Calculated properties

[HSE06] Ni2Zr2Ge3 in P2_1/m, nickel-site manganese (MnNi), 1 of 8 replaced: substitutional energy = 2.42 eV
[HISS] YFe2BSi in I4mm, (100) surface plane, film 3.7 angstroms in thickness (remark: doubtful): spin polarization near the Fermi level = 23.09 %
[BEEF-vdW] Ta2Al3 in Fdd2 (remark: doubtful: it includes the strain energy of another functional's geometry): formation energy = -0.21 eV atom⁻¹ [experiment: Ta2Al3 (phase not stated): formation enthalpy -94.6 kJ/mol (298 K, Knudsen effusion mass spectrometry)]
[PBEsol] ZrNiCuAl in F-43m: formation energy = -0.52 eV atom⁻¹
[AM05] zinc tantalate in P4_2/mnm, (001) surface plane, film 9.2 angstroms in thickness: calculated band-gap energy = 2.86 eV [experiment: bulk ZnTa2O6 (Pbcn): band gap 4.36 eV]
[PBEsol] MnCo3 in P-6m2, (11-20) surface, 6.1 Å film (remark: doubtful: the cells may differ in a second way, such as a distortion that only some of them made, so their differences needn't come from the stated change): highest spin magnetic moment among all atomic sites = 3.853 μ_B
[HSE06] Ta5Nb3C4 in Cm, neutral Nb vacancy (site 1 of 3), 36-atom cell: density of states within about 0.4 eV of the Fermi energy = 0.268 states/eV per atom
[PET-MAD-S 1.6 (machine-learned potential)] VW2GeSi5 in Fmm2: average volume per atom = 13.3 A^3/atom
[HISS] AgAl in Fd-3m, (001) surface plane, film 10.0 angstroms in thickness (remark: doubtful): density of states within about 0.2 eV of the Fermi energy = 0.330 states/eV per atom
[PBEsol] Cr3Si4 in I4/mmm, (110) surface plane, film 8.5 angstroms in thickness: E_vac − E_F = 4.55 eV
[vdW-DF2] ZnPbF6 in R-3, (10-10) surface plane, film 7.6 angstroms in thickness: electron affinity (EA) = 8.17 eV
[r²SCAN+D3(BJ)-ATM] orthorhombic lanthanum orthotantalate, tantalum-site scandium (ScTa), 1 of 4 replaced: substitutional energy = 4.04 eV